First-principles data

compound; system; theory; remark; result
complex of one oxygen vacancy and 2 hydrogen atoms near the a-HfO₂/a-SiO₂ interface; distance from interface 1 into the amorphous HfO₂: 0.3 Å; r2SCAN; "one site in one model; the glass itself may hold the carrier; the same calculation in HSE06 missed its lab check"; (0/-2) charge transition level above the a-HfO₂ VBM 3.69 eV
vacant O site near the boundary between non-crystalline HfO₂ and non-crystalline Al₂O₃; layer: amorphous HfO₂, distance from interface 2: 4.1 Å, bonded atoms: 3 Hf; HSE06; "one site in one model; the glass itself may hold the carrier; this method missed its lab check"; "(+1/0) charge transition level above the a-HfO₂ VBM 4.82 eV; E_C − E_t (+1/0, a-HfO₂) 0.73 eV; (+1/0) charge transition level above the a-Al₂O₃ VBM 4.56 eV; E_C − E_t (+1/0, a-Al₂O₃) 0.88 eV"